Computed values

CaB4 [Pnma], temperature: 300, mass of: Ca, mass: 24.3
functional: Boltzmann equation in r2SCAN, with Ca's mass set to 24.3
remark: without scattering by electrons
κl,avg (300 K, BTE, r2SCAN, mass of one element modified): 31.70 W/mK
r2SCAN Boltzmann-transport lattice thermal conductivity κl along the best-conducting direction at 300 K after mass substitution on one element: 37.06 W/mK
κ_lat along the lowest-conductivity axis (T = 300 K, BTE, r²SCAN, mass of one atomic species changed): 26.58 W/mK
lattice thermal conductivity anisotropy κ_max/κ_min at 300 K with one element's mass changed (BTE, r2SCAN): 1.39
isotopically pure average lattice thermal conductivity at 300 K (r2SCAN, BTE, one element's mass changed): 34.22 W/mK
lattice thermal conductivity along the a axis at 300 K from the Boltzmann transport equation in r2SCAN with the atomic mass of one element changed: 26.58 W/mK

CuTaO3 [R-3c], temperature: 300, mass of: Cu, mass: 6.9
functional: Boltzmann equation in r2SCAN, with Cu's mass set to 6.9
κl,avg (300 K, BTE, r2SCAN, mass of one element modified): 6.73 W/mK
r2SCAN Boltzmann-transport lattice thermal conductivity κl along the best-conducting direction at 300 K after mass substitution on one element: 7.33 W/mK
κ_lat along the lowest-conductivity axis (T = 300 K, BTE, r²SCAN, mass of one atomic species changed): 6.44 W/mK
lattice thermal conductivity anisotropy κ_max/κ_min at 300 K with one element's mass changed (BTE, r2SCAN): 1.14
isotopically pure average lattice thermal conductivity at 300 K (r2SCAN, BTE, one element's mass changed): 6.74 W/mK
mean fractional linewidth ⟨Γ/ω⟩ at T = 300 K from the phonon BTE (r2SCAN, one element assigned a different mass): 4.53 %

langasite-type Sr3Ga3TaSi2O14, temperature: 300, mass of: Ga, mass: 27.0
functional: Boltzmann equation in r2SCAN, with Ga's mass set to 27
κl,avg (300 K, BTE, r2SCAN, mass of one element modified): 1.85 W/mK
r2SCAN Boltzmann-transport lattice thermal conductivity κl along the best-conducting direction at 300 K after mass substitution on one element: 2.34 W/mK
κ_lat along the lowest-conductivity axis (T = 300 K, BTE, r²SCAN, mass of one atomic species changed): 1.61 W/mK
lattice thermal conductivity anisotropy κ_max/κ_min at 300 K with one element's mass changed (BTE, r2SCAN): 1.46
isotopically pure average lattice thermal conductivity at 300 K (r2SCAN, BTE, one element's mass changed): 1.87 W/mK
mean fractional linewidth ⟨Γ/ω⟩ at T = 300 K from the phonon BTE (r2SCAN, one element assigned a different mass): 2.83 %

LiSiBO4 [I-4], temperature: 300, mass of: Li, mass: 28.0
functional: Boltzmann equation in r2SCAN, with Li's mass set to 28
κl,avg (300 K, BTE, r2SCAN, mass of one element modified): 14.87 W/mK
r2SCAN Boltzmann-transport lattice thermal conductivity κl along the best-conducting direction at 300 K after mass substitution on one element: 14.95 W/mK
κ_lat along the lowest-conductivity axis (T = 300 K, BTE, r²SCAN, mass of one atomic species changed): 14.72 W/mK
lattice thermal conductivity anisotropy κ_max/κ_min at 300 K with one element's mass changed (BTE, r2SCAN): 1.02
isotopically pure average lattice thermal conductivity at 300 K (r2SCAN, BTE, one element's mass changed): 15.43 W/mK
mean fractional linewidth ⟨Γ/ω⟩ at T = 300 K from the phonon BTE (r2SCAN, one element assigned a different mass): 1.31 %

AgMg2InTe4 [I-42m], temperature: 300, mass of: Mg, mass: 200.6
functional: Boltzmann equation in r2SCAN, with Mg's mass set to 200.6
κl,avg (300 K, BTE, r2SCAN, mass of one element modified): 3.21 W/mK
r2SCAN Boltzmann-transport lattice thermal conductivity κl along the best-conducting direction at 300 K after mass substitution on one element: 3.27 W/mK
κ_lat along the lowest-conductivity axis (T = 300 K, BTE, r²SCAN, mass of one atomic species changed): 3.17 W/mK
lattice thermal conductivity anisotropy κ_max/κ_min at 300 K with one element's mass changed (BTE, r2SCAN): 1.03
isotopically pure average lattice thermal conductivity at 300 K (r2SCAN, BTE, one element's mass changed): 3.24 W/mK
mean fractional linewidth ⟨Γ/ω⟩ at T = 300 K from the phonon BTE (r2SCAN, one element assigned a different mass): 3.40 %

PbSb2Te4 [R-3m], temperature: 300, mass of: Sb, mass: 209.0
functional: Boltzmann equation in r2SCAN+rVV10, with Sb's mass set to 209
κl,avg (300 K, BTE, r2SCAN, mass of one element modified): 0.96 W/mK
r2SCAN Boltzmann-transport lattice thermal conductivity κl along the best-conducting direction at 300 K after mass substitution on one element: 1.18 W/mK
isotopically pure average lattice thermal conductivity at 300 K (r2SCAN, BTE, one element's mass changed): 0.96 W/mK
mean fractional linewidth ⟨Γ/ω⟩ at T = 300 K from the phonon BTE (r2SCAN, one element assigned a different mass): 4.30 %
relative coherence contribution to the lattice thermal conductivity at 300 K (BTE, r2SCAN, one element's mass changed): 20.00 %
relative weight of four-phonon processes in the scattering of heat-conducting phonons at 300 K after changing the mass of one atomic species (r2SCAN Boltzmann transport): 9.0 %

MgCdSn2P4 [I-4], temperature: 300, mass of: Cd, mass: 300.0
functional: Boltzmann equation in r2SCAN+rVV10, with Cd's mass set to 300
κl,avg (300 K, BTE, r2SCAN, mass of one element modified): 8.76 W/mK
r2SCAN Boltzmann-transport lattice thermal conductivity κl along the best-conducting direction at 300 K after mass substitution on one element: 9.27 W/mK
κ_lat along the lowest-conductivity axis (T = 300 K, BTE, r²SCAN, mass of one atomic species changed): 7.73 W/mK
lattice thermal conductivity anisotropy κ_max/κ_min at 300 K with one element's mass changed (BTE, r2SCAN): 1.20
isotopically pure average lattice thermal conductivity at 300 K (r2SCAN, BTE, one element's mass changed): 9.33 W/mK
mean fractional linewidth ⟨Γ/ω⟩ at T = 300 K from the phonon BTE (r2SCAN, one element assigned a different mass): 0.60 %

ordered Mg0.5Hg0.25Cd0.25Se [I-42m], temperature: 300, mass of: Hg, mass: 63.5
functional: Boltzmann equation in r2SCAN+rVV10, with Hg's mass set to 63.5
κl,avg (300 K, BTE, r2SCAN, mass of one element modified): 3.18 W/mK
r2SCAN Boltzmann-transport lattice thermal conductivity κl along the best-conducting direction at 300 K after mass substitution on one element: 3.51 W/mK
κ_lat along the lowest-conductivity axis (T = 300 K, BTE, r²SCAN, mass of one atomic species changed): 2.53 W/mK
lattice thermal conductivity anisotropy κ_max/κ_min at 300 K with one element's mass changed (BTE, r2SCAN): 1.39
isotopically pure average lattice thermal conductivity at 300 K (r2SCAN, BTE, one element's mass changed): 3.24 W/mK
mean fractional linewidth ⟨Γ/ω⟩ at T = 300 K from the phonon BTE (r2SCAN, one element assigned a different mass): 2.10 %